DFT results

adatom of fluorine on the CoSi$_{2}$(110) surface terminated by a mixed cobalt–silicon layer, weakest-bound of 4 F_ads per cell (4.9 nm⁻²), lowest-energy site, the rest coadsorbed by rev-vdW-DF2 => height of F relative to the top atomic plane of the clean surface 1.60 Å, nearest F–Si separation 1.66 Å, nearest-neighbor F–F distance between this atom and the rest of the layer 3.87 Å, Bader net atomic charge Q(F) -0.85 e